Computed values

formula, case, functional, remark, result
amorphous SiO2 with an OH coverage of 4.1 nm⁻², "etch step (*O)2SiF(OH) + H2O(g) → (*O)SiF(OH)2 + *OH (H2O breaking the Si-O back bond), Si site, starting bonds (Å): F 1.59, O 1.59, O 1.61, O 1.63, cell 1.45 nm²", HSE06-D3(BJ)//r²SCAN+rVV10, "not checked against measurements; one patch of a glass that a learned potential made; one site of one small amorphous model; the reference surface relaxed to a lower form; the surface is metastable, as it has a lower form", "binding energy of the reactant on the surface before reaction (negative if bound) -0.72 eV; energy of reaction, separated reactants to product -0.05 eV; E_rxn at the lowest-energy site found, separated reactants → product -0.47 eV"
H-terminated Si0.5Ge0.5(100)-(2×1) surface with one H per dimer atom, "etch step (*Ge)2(*GeH)SiH + H2O(g) → (*Ge)2SiH(OH) + *GeH2 (H2O breaking the Si-Ge dimer bond), Si site, starting bonds (Å): H 1.49, Ge 2.38, Ge 2.39, Ge 2.44, cell 1.22 nm²", ωB97M-V//r²SCAN+rVV10, not checked against measurements; one random arrangement of the alloy, "binding energy of the reactant on the surface before reaction (negative if bound) -0.19 eV; energy of reaction, separated reactants to product -0.75 eV; E_rxn at the lowest-energy site found, separated reactants → product -0.78 eV"
H-covered Si(110) with one adatom bound to each topmost Si, "etch step (*Si)(*SiH)2SiBr + HF(g) → (*Si)(*SiH)SiBrF + *SiH2 (HF breaking the Si-Si chain bond), in-plane cell area of 1.25 nm²", HSE06-D3(BJ)//r²SCAN+rVV10 with a ωB97M-V cluster correction, not checked against measurements, initial-state adsorption energy E_ad (negative for binding) -0.21 eV; relative energy of the product (separated reactants = 0) 0.28 eV